Formula  Symmetry  System  Theory  Remark  Result
hexagonal vanadium disilicide  No. 180  free-standing (0001) slab, 0.84 nm thick,, number of atomic layers N = 4  r²SCAN  not checked against measurements; magnetic here, unlike the bulk, perhaps spuriously  formation energy per atom relative to the parent bulk crystal at 0 K 0.385 eV atom⁻¹; effective surface energy γ_eff at 0 K (excess energy per nominal area) 2.08 J m⁻²
CoSi2  Fm-3m  free-standing 2.45 nm thick (111) film, 24 atomic layers, both faces Si-terminated and cut 0.77 Å above the next Co layer  RPBE on rescaled r²SCAN geometries  not checked against measurements  formation energy per atom relative to the parent bulk crystal at 0 K 0.087 eV atom⁻¹; effective surface energy γ_eff at 0 K (excess energy per nominal area) 1.33 J m⁻²
Os  P63/mmc  free-standing 4.1 nm thick (0001) film, 19 atomic layers  r²SCAN  not checked against measurements  formation energy per atom relative to the parent bulk crystal at 0 K 0.136 eV atom⁻¹; effective surface energy γ_eff at 0 K (excess energy per nominal area) 3.19 J m⁻²
cubic tantalum  No. 229  unsupported Ø 1.73 nm nanowire with [111] axial orientation, made, periodic cell containing 37 atoms  RPBE on rescaled r²SCAN geometries  not checked against measurements  formation energy per atom relative to the parent bulk crystal at 0 K 0.621 eV atom⁻¹; effective surface energy γ_eff at 0 K (excess energy per nominal area) 2.33 J m⁻²
cubic molybdenum  No. 229  free-standing (100) slab, 0.63 nm thick,, number of atomic layers N = 4  RPBE on rescaled r²SCAN geometries  not checked against measurements  formation energy per atom relative to the parent bulk crystal at 0 K 0.942 eV atom⁻¹; effective surface energy γ_eff at 0 K (excess energy per nominal area) 3.00 J m⁻²
Mo3Al  Pm-3n  free-standing 0.43 nm thick (100) film, 3 atomic layers, both faces Al/Mo-terminated  RPBE on rescaled r²SCAN geometries  not checked against measurements  E − E_bulk per atom (0 K, μ of excess atoms set to that of metallic Al) 1.059 eV atom⁻¹; nominal-area surface energy γ (0 K, excess atoms at the chemical potential of bulk Al metal) 2.39 J m⁻²
tetragonal niobium arsenide  No. 109  unsupported Ø 0.62 nm nanowire with [100] axial orientation, made, 6 atoms per unit cell, composition Nb3As3  r²SCAN  not checked against measurements  formation energy per atom relative to the parent bulk crystal at 0 K 0.956 eV atom⁻¹; effective surface energy γ_eff at 0 K (excess energy per nominal area) 1.35 J m⁻²
Al  Fm-3m  free-standing 5.07 nm thick (111) film, 22 atomic layers  RPBE on rescaled r²SCAN geometries  not checked against measurements  formation energy per atom relative to the parent bulk crystal at 0 K 0.030 eV atom⁻¹; effective surface energy γ_eff at 0 K (excess energy per nominal area) 0.74 J m⁻²
cubic rhodium  No. 225  unsupported Ø 0.44 nm nanowire with [110] axial orientation, made, periodic cell containing 3 atoms  PBEsol on rescaled r²SCAN geometries  not checked against measurements; the relaxation wasn't fully converged  formation energy per atom relative to the parent bulk crystal at 0 K 2.352 eV atom⁻¹; effective surface energy γ_eff at 0 K (excess energy per nominal area) 3.07 J m⁻²
orthorhombic dinickel silicide  No. 62  unsupported Ø 0.47 nm nanowire with [010] axial orientation, made, 6 atoms per unit cell, composition Ni4Si2  PBEsol on rescaled r²SCAN geometries  not checked against measurements  formation energy per atom relative to the parent bulk crystal at 0 K 1.413 eV atom⁻¹; effective surface energy γ_eff at 0 K (excess energy per nominal area) 2.50 J m⁻²
hexagonal tungsten carbide  No. 187  free-standing (11-20) slab, 1.75 nm thick,, number of atomic layers N = 12  RPBE on rescaled r²SCAN geometries  not checked against measurements  formation energy per atom relative to the parent bulk crystal at 0 K 0.265 eV atom⁻¹; effective surface energy γ_eff at 0 K (excess energy per nominal area) 3.50 J m⁻²
cubic tungsten  No. 229  unsupported Ø 1.04 nm nanowire with [110] axial orientation, made, periodic cell containing 24 atoms  RPBE on rescaled r²SCAN geometries  not checked against measurements  formation energy per atom relative to the parent bulk crystal at 0 K 1.327 eV atom⁻¹; effective surface energy γ_eff at 0 K (excess energy per nominal area) 3.41 J m⁻²
cubic scandium trialuminide  No. 221  unsupported Ø 0.78 nm nanowire with [110] axial orientation, made, 16 atoms per unit cell, composition Al12Sc4  PBEsol on rescaled r²SCAN geometries  not checked against measurements  formation energy per atom relative to the parent bulk crystal at 0 K 0.879 eV atom⁻¹; effective surface energy γ_eff at 0 K (excess energy per nominal area) 1.61 J m⁻²
cubic nickel disilicide  No. 225  unsupported Ø 0.86 nm nanowire with [100] axial orientation, made, 24 atoms per unit cell, composition Ni8Si16  RPBE on rescaled r²SCAN geometries  not checked against measurements; run without spin, though it may be magnetic  formation energy per atom relative to the parent bulk crystal at 0 K 0.503 eV atom⁻¹; effective surface energy γ_eff at 0 K (excess energy per nominal area) 1.29 J m⁻²
tetragonal molybdenum disilicide  No. 139  free-standing (110) slab, 0.68 nm thick,, number of atomic layers N = 3  RPBE on rescaled r²SCAN geometries  not checked against measurements  formation energy per atom relative to the parent bulk crystal at 0 K 0.499 eV atom⁻¹; effective surface energy γ_eff at 0 K (excess energy per nominal area) 2.00 J m⁻²
hexagonal palladium silicide  No. 189  free-standing (11-20) slab, 0.65 nm thick,, 10 atomic layers thick, different top and bottom surfaces, top Pd-terminated and truncated 0.44 Å above the next Pd layer down  PBEsol on rescaled r²SCAN geometries  not checked against measurements  formation energy per atom relative to the parent bulk crystal at 0 K 0.494 eV atom⁻¹; effective surface energy γ_eff at 0 K (excess energy per nominal area) 1.83 J m⁻²